Computed values

According to ωB97M-V//ωB97X-D3(BJ), the gas-phase dissociation PCl2(NCO)⁻ → PCl(NCO) + Cl⁻ (remark: not checked against measurements) has a dissociation energy at 0 K of 1.12 eV.
According to ωB97M-V//ωB97X-D3(BJ), the gas-phase dissociation TiCpBr⁺ → TiBr + Cp⁺ (remark: not checked against measurements; unsure, as CCSD(T) disagrees) has a dissociation energy at 0 K of 6.08 eV.
According to ωB97M-V//ωB97X-D3(BJ), the gas-phase dissociation SnMe3⁺ → SnMe2 + CH3⁺ (remark: not checked against measurements) has a dissociation energy at 0 K of 5.10 eV.
At the ωB97M-V//ωB97X-D3(BJ) level, the gas-phase dissociation Hf(MeCp)(NMe2)⁻ → Hf(NMe2) + MeCp⁻ (remark: not checked against measurements) shows a dissociation energy at 0 K of 2.79 eV.
At the ωB97M-V//ωB97X-D3(BJ) level, the gas-phase dissociation SnCl3(NEtMe)⁻ → SnCl2(NEtMe)⁻ + Cl (remark: not checked against measurements) shows a dissociation energy at 0 K of 2.16 eV.
According to ωB97M-V//ωB97X-D3(BJ), the gas-phase dissociation Ni(MeCp)H⁺ → Ni(MeCp)⁺ + H (remark: not checked against measurements; a ground state's spin is unsure) has a dissociation energy at 0 K of 1.86 eV.
At the ωB97M-V//ωB97X-D3(BJ) level, Pd(CO)⁻(g) → Pd⁻(g) + CO(g) (remark: not checked against measurements) shows a dissociation energy at 0 K of 1.58 eV.
At the ωB97M-V//ωB97X-D3(BJ) level, the gas-phase dissociation SiCl2(SMe)⁻ → SiCl2⁻ + SMe (remark: not checked against measurements) shows a dissociation energy at 0 K of 3.40 eV.
At the ωB97M-V//ωB97X-D3(BJ) level, the gas-phase dissociation LaCl3(NCMe)⁺ → LaCl2(NCMe) + Cl⁺ (NCMe: acetonitrile) (remark: not checked against measurements) shows a dissociation energy at 0 K of 8.75 eV.
According to ωB97M-V//ωB97X-D3(BJ), the gas-phase dissociation CuCp(N2)⁺ → CuCp + N2⁺ (remark: not checked against measurements; a structure keeps a stray imaginary mode) has a dissociation energy at 0 K of 9.36 eV.
At the ωB97M-V//ωB97X-D3(BJ) level, the gas-phase dissociation Mo(NtBu)2H⁺ → Mo(NtBu)2 + H⁺ (remark: not checked against measurements; a ground state's spin is unsure) shows a dissociation energy at 0 K of 9.95 eV.
According to ωB97M-V//ωB97X-D3(BJ), the gas-phase dissociation RhOBr⁻ → RhO⁻ + Br (remark: not checked against measurements) has a dissociation energy at 0 K of 4.51 eV.
According to ωB97M-V//ωB97X-D3(BJ), the splitting of Co(CO)(NO)(PF₃)⁺ in vacuum into neutral Co(CO)(NO) and the PF₃ cation (remark: not checked against measurements; spin-contaminated) has a dissociation energy at 0 K of 5.22 eV.
According to ωB97M-V//ωB97X-D3(BJ), the gas-phase fragmentation of precursor ion Ni(CO)₃(NH₃)⁺ to product ion Ni(CO)₃⁺ and neutral NH₃ (remark: not checked against measurements; far from the other functionals; the double hybrid and the other functionals disagree) has a dissociation energy at 0 K of 1.44 eV.
According to ωB97M-V//ωB97X-D3(BJ), anion fragmentation (Ti(NH₂)₄⁻ → Ti(NH₂)₃ + NH₂⁻, gas phase) (remark: not checked against measurements) has a dissociation energy at 0 K of 3.15 eV.
At the ωB97M-V//ωB97X-D3(BJ) level, Cl⁺ elimination from SiCl₂(OSiH₃)⁺ in vacuum to yield SiCl(OSiH₃) (remark: not checked against measurements) shows a dissociation energy at 0 K of 8.44 eV.